With optB86b-vdW, we obtain for the (110) surface of Pd2NiAu3Sn6 [C2/m] (8.1 Å film) (remark: doubtful: it includes the strain energy of another functional's geometry) a surface energy of 1.1 J/m^2.
Calculations on the (110) surface of Ti4WCo3 [P4/mmm] (8.5 Å film) with MACE-MPA-0 (machine-learned potential) yield a surface energy of 2.1 J/m^2.
With r2SCAN meta-GGA, we obtain for the (010) surface of FeGaGe [Fddd, #70] (8.5 Å thick) a surface energy of 1.1 J/m^2.
With HISS+SOC, we obtain for the (100) surface of Nb4N5 [I4/m] (13.7 Å film) (remark: doubtful: it includes the strain energy of another functional's geometry) a surface energy of 2.1 J/m^2.
With DFT (PBEsol), we obtain for the (10-10) surface of Cd3S2Se [P63mc] (10.9 Å film) a surface energy of 0.3 J/m^2.
With r2SCAN meta-GGA, we obtain for the (110) surface of La2NiSn4 [Amm2, #38] (8.0 Å thick) a surface energy of 1.0 J/m^2.
Calculations on the (110) surface of Fe3Co2Ni [P4mm] (6.9 Å film) with MEAM (force field) yield a surface energy of 2.2 J/m^2.
Calculations on the (110) surface of ZrTiCoPd [P4mm, #99] (4.2 Å thick) with HSE06 hybrid DFT (remark: doubtful: it includes the strain energy of another functional's geometry) yield a surface energy of 1.6 J/m^2.